{"compound": "tetragonal ZrAgCuAl", "space_group": "P4mm", "system": "constrained to the TiAgCuAl lattice", "method": "PBEsol", "product of resistivity and electron mean free path in the ab plane [10⁻¹⁶ Ω m²]": 7.424, "ρ_0 × λ (∥ c) [10⁻¹⁶ Ω m²]": 16.65}
{"compound": "LaRuC", "space_group": "P4/nmm", "method": "r²SCAN", "product of resistivity and electron mean free path in the ab plane [10⁻¹⁶ Ω m²]": 14.14, "ρ_0 × λ (∥ c) [10⁻¹⁶ Ω m²]": 15.87, "ν_H": 0.295, "speed of sound (longitudinal, polycrystalline) [km s⁻¹]": 3.859, "transverse acoustic velocity v_T in polycrystalline form [km s⁻¹]": 2.081, "elastic-constant Debye temperature T_D [K]": 256.0}
{"compound": "Ti", "space_group": "Fm-3m", "system": "+0.8% biaxial strain in the (111) plane", "method": "optB86b-vdW", "product of resistivity and electron mean free path in the ab plane [10⁻¹⁶ Ω m²]": 5.268, "ρ_0 × λ (∥ c) [10⁻¹⁶ Ω m²]": 5.563, "E_strain [meV atom⁻¹]": 1.062, "mean in-plane stress (negative in compression) [GPa]": 1.555}
{"compound": "rhombohedral ZrTiN2", "space_group": "R3m", "method": "PBEsol", "product of resistivity and electron mean free path in the ab plane [10⁻¹⁶ Ω m²]": 13.05, "ρ_0 × λ (∥ c) [10⁻¹⁶ Ω m²]": 13.47}